Simulation summary

- β-V2O5 [P21/m], Br substituting for O (site 5 of 5), 1 in 20: rVV10 (remark: doubtful: the moment doesn't fit the electron count, so bands are partly filled on this k-mesh) total spin moment m_s of the cell 0.778 μ_B, highest spin moment of any atom 0.175 μ_B
- AgAsO3 [R-3], neutral As self-interstitial (As(i)), 30-atom cell, from the pure elements: DFT-HSE06 (remark: doubtful: it includes the strain energy of another functional's geometry) energy of formation 3.69 eV
- Pt3TiTeSe7 [Cm]: HSE06+D3(BJ) (remark: doubtful: it includes the strain energy of another functional's geometry) formation energy from the elements -0.58 eV/atom
- Ba2CdAsBi [Cmc21]: PET-OMAD-S (machine-learned potential) volume 35.0 A^3/atom